Simulation summary

1. CoCaSb2, slab model of the (101) surface, about 8 Å thick (on the ordered crystal's own axes), with Sn for the outermost Sb: TASK work function 3.59 eV
2. rubidium magnesium trichloride in P6_3/mmc, neutral Rb vacancy (site 2 of 2), 40-atom cell: r2SCAN+D3(BJ)-ATM (remark: doubtful: the moment doesn't fit the electron count, so bands are partly filled on this k-mesh) net spin moment of the cell 0.872 μB, largest spin moment on one atom 0.172 μB
3. (001)-oriented Al4GaCu7 surface in P-1, 12.6 Å film: r2SCAN surface energy 1.14 J/m2
4. La3Ni2Si3 in Cmcm: MACE-MPA-0 (machine-learned potential) shear modulus (Hill average) 27.62 GPa, Young's modulus (Hill average) 72.10 GPa, Poisson's ratio (Hill average) 0.305, longitudinal speed of sound in a polycrystal 4.113 km/s, transverse speed of sound in a polycrystal 2.177 km/s, elastic Debye temperature 258.4 K
5. PdCu4In in F-43m, neutral Pd-on-In antisite, 24-atom cell, from the pure elements: PBEsol defect formation energy 0.33 eV
6. (101)-oriented AlAgLa4 surface in P4/mmm, 10.9 Å film: WC (remark: doubtful: it includes the strain energy of another functional's geometry) surface energy 1.01 J/m2
7. Ga13Mg3 in Amm2, neutral Ga vacancy (site 1 of 7), 32-atom cell: r2SCAN mean outward shift of the defect site's first shell of neighbours -0.128 Å, largest shift of a host atom 0.432 Å
8. Tl2PdNaF6 in I4/mmm, neutral Pd interstitial, 30-atom cell: PBEsol density of states within about 0.4 eV of the Fermi level 0.315 states/eV per atom
9. (11-20)-oriented zinc monoselenide surface in R3m, 8.0 Å film: HSE06 calculated smallest direct gap 3.171 eV; vs experimental value: bulk ZnSe (F-43m): band gap 2.67 eV (300 K, direct)
10. La2Rh2Zn in C2/c: PET-OMAD-S (machine-learned potential) volume 21.3 Å³/atom
11. (10-11)-oriented InScO surface in R-3m, 11.8 Å film: r2SCAN+D3(BJ) (remark: doubtful) density of states within about 0.2 eV of the Fermi level 0.250 states/eV per atom
12. (001)-oriented AuPdBa4 surface in C2/c, 9.5 Å film: HISS work function 2.35 eV
13. MoMg3O6 in R3, neutral Mg vacancy (site 3 of 3), 70-atom cell: LDA net spin moment of the cell 2 μB, largest spin moment on one atom 0.229 μB
14. Al2Ga3N2Sb3 in Cm: LDA energy of formation -0.13 eV/atom
15. L12 Fe3Ga in Pm-3m, Ir substituting for Ga, 1 in 8: PBEsol density of states within about 0.4 eV of the Fermi level 0.878 states/eV per atom, spin polarisation near the Fermi level -4.46 %, largest spin moment on one atom 2.265 μB
16. HgCd2Mg3S6 in Cm, neutral S vacancy (site 2 of 6), 36-atom cell, from the pure elements: r2SCAN+rVV10 defect formation energy 2.51 eV